Formula, Space group, Case, Method, Density of states within about 0.4 eV of the Fermi level [states/eV per atom]
B1 InAs, -, "Pd_In defect, 1 out of 16", HISS, 0.400
Hf2Ta2S5Se3, P3m1, "neutral Se-on-S antisite (site 5 of 5), 36-atom cell", optB88-vdW, 0.344